Computed values

formula & space group & case & theory & remark & result \\
\hline
monoclinic HfO2 & P21/c & Ru on Hf's site, net spin 0 μB at charge -2 and 1 μB at charge -3 & HSE06 & a lower electronic state was found; one charge is never the lowest (negative U); one vibration describes it poorly; from an extrapolated curve; such values missed their lab check & electron–phonon coupling strength (Huang–Rhys factor) in charge state -3, from the geometry of charge state -2 91 \\
alpha-quartz SiO2 & P3221 & Se on O's site, net spin 1 μB at charge -1 and 0 μB at charge -2, in a metastable form at charge -2 & r²SCAN & one charge is never the lowest (negative U); it has rearranged away from the named sites; one vibration describes it poorly; one charge would lose its carrier to a band; such values missed their lab check & electron–phonon coupling strength (Huang–Rhys factor) in charge state -1, from the geometry of charge state -2 160; energy of the effective phonon mode at charge -1, 1D configuration coordinate for the -1/-2 transition 18 meV; energy of the effective phonon mode at charge -2, 1D configuration coordinate for the -1/-2 transition 20 meV; free-to-bound emission linewidth at 0 K (hole capture in charge state -2) 0.51 eV \\